Calculations on a Ti atom (bonded to 5 N at 1.99 to 2.25 Å and 1 O at 2.06 Å; bonded to the added N; in the electrode's outer plane) at interstitial N (1.2 Å outside the electrode's outer plane) in a stack of sandwich of non-crystalline HfO2 between TiN(001) slabs (oxygen content raised by 5.2 atoms per nm²) with r2SCAN ΔSCF (remark: atoms' shifts narrowly missed their lab check; one small model of the interface; the stack has a lower, rebuilt form; includes a wider rearrangement of the stack) yield a core-level Ti 2p binding-energy shift (relative to the same atom without the defect) of -0.33 eV.